Computed values

rhombohedral RaBe<sub>2</sub>O<sub>3</sub> (R3); r2SCAN+rVV10; net moment: 0.00 μB/atom
tetragonal SmRu<sub>2</sub>Al<sub>2</sub>B (P4/mmm); r2SCAN (remark: 4f moments left out); net moment: 0.00 μB/atom
rhombohedral lanthanum oxide fluoride; r2SCAN+rVV10; net moment: 0.00 μB/atom
tetragonal Y<sub>3</sub>Ni<sub>4</sub>Si<sub>4</sub> (I4/mmm); r2SCAN; net moment: 0.11 μB/atom
orthorhombic Ir<sub>7</sub>Al (Cmmm); r2SCAN; net moment: 0.00 μB/atom
hexagonal BaCuSb (P6<sub>3</sub>/mmc); r2SCAN; net moment: 0.00 μB/atom
Al2WO6 (P-31m); r2SCAN+rVV10; net moment: 0.00 μB/atom
cubic CaMgAg<sub>2</sub> (Fm-3m); r2SCAN; net moment: 0.00 μB/atom
tetragonal YNi<sub>4</sub>Zn<sub>2</sub> (P4<sub>2</sub>/mnm); r2SCAN; net moment: 0.00 μB/atom
cubic Ag<sub>2</sub>ZnBr<sub>4</sub> (Fd-3m); r2SCAN+rVV10; net moment: 0.00 μB/atom
tetragonal sodium tetrahydroaluminate (I4<sub>1</sub>/a); rev-vdW-DF2; net moment: 0.00 μB/atom
orthorhombic CeIr (Cmcm); r2SCAN+rVV10; net moment: 0.00 μB/atom
tetragonal ZrGa<sub>2</sub>Al (P4/mmm); r2SCAN; net moment: 0.00 μB/atom
SrSc4TiRu4 (P4/nmm); r2SCAN; net moment: 0.00 μB/atom
UNiC2 (P4/nmm); r2SCAN; net moment: 0.46 μB/atom
matlockite-type barium fluoride iodide (P4/nmm); rev-vdW-DF2; net moment: 0.00 μB/atom
AcNiGe (P4/nmm); r2SCAN+rVV10; net moment: 0.00 μB/atom
tetragonal LaGeTe (I4/mmm); r2SCAN+rVV10; net moment: 0.00 μB/atom
YAl (Pm-3m); r2SCAN+rVV10; net moment: 0.00 μB/atom
orthorhombic germanium(II) sulfide; r2SCAN+D4; net moment: 0.00 μB/atom
orthorhombic dilithium sulfate (Fddd); r2SCAN; net moment: 0.00 μB/atom
monoclinic InTiSBr<sub>5</sub> (P2<sub>1</sub>); r2SCAN+rVV10; net moment: 0.00 μB/atom
Heusler ScAu<sub>2</sub>Al; r2SCAN+rVV10; net moment: 0.00 μB/atom
rhombohedral NaAgBr<sub>2</sub> (R-3m); r2SCAN+rVV10; net moment: 0.00 μB/atom
Ba2AuGe (Amm2); PBE; net moment: 0.00 μB/atom
orthorhombic Y<sub>4</sub>Ni<sub>4</sub>I (Immm); r2SCAN+rVV10; net moment: 0.00 μB/atom
hexagonal LaRh (P6<sub>3</sub>/mmc); PBEsol; net moment: 0.00 μB/atom
CsCuSnF6 (I-4m2); r2SCAN; net moment: 0.00 μB/atom
Heusler Pd<sub>2</sub>ZrSn; r2SCAN; net moment: 0.00 μB/atom
orthorhombic Rb<sub>5</sub>GdO<sub>4</sub> (Pmmn); r2SCAN (remark: the magnetic order is undecided); net moment: 0.70 μB/atom
Y3ThN4 (Pm-3m); r2SCAN; net moment: 0.00 μB/atom
monoclinic NaLu<sub>3</sub>O<sub>5</sub> (C2/m); r2SCAN; net moment: 0.00 μB/atom